monoclinic ScAu₂FeO₆ (C2/c) | r2SCAN+U | Vzz(Au) -10.9 ×10²¹ V/m² | EFG asymmetry parameter η at the Au site 0.91 | absolute value of the nuclear quadrupole coupling constant of gold 145 MHz | highest Au NQR frequency 81.6 MHz
hexagonal Zn₃Au₂CuHf₃ (P-62m) | r2SCAN | Vzz(Au) 24.8 ×10²¹ V/m² | EFG asymmetry parameter η at the Au site 0.00 | absolute value of the nuclear quadrupole coupling constant of gold 328 MHz | highest Au NQR frequency 164 MHz
CaYRhPt (P4mm) | r2SCAN | Vzz(Pt) -4.72 ×10²¹ V/m² | EFG asymmetry parameter η at the Pt site 0.00
BaIr2PdGa4 (R-3m) | r2SCAN | Vzz(Ir) 2.02 ×10²¹ V/m² | EFG asymmetry parameter η at the Ir site 0.00
tetragonal IrRhFe₆ (P4/mmm) | r2SCAN | Vzz(Ir) -0.55 ×10²¹ V/m² | EFG asymmetry parameter η at the Ir site 0.00 | absolute value of the nuclear quadrupole coupling constant of iridium 10.9 MHz | highest Ir NQR frequency 5.45 MHz
rhombohedral InAuPdLa (R3m) | r2SCAN | Vzz(Au) 12.4 ×10²¹ V/m² | EFG asymmetry parameter η at the Au site 0.00 | absolute value of the nuclear quadrupole coupling constant of gold 164 MHz | highest Au NQR frequency 81.8 MHz
tetragonal Ga₆IrY (P4/mmm) | r2SCAN | Vzz(Ir) 5.38 ×10²¹ V/m² | EFG asymmetry parameter η at the Ir site 0.00 | absolute value of the nuclear quadrupole coupling constant of iridium 106 MHz | highest Ir NQR frequency 53.0 MHz